Simulation summary

NiAcO3 [Pm-3m]
functional: r2SCAN+U
net moment: 0.20 μB/atom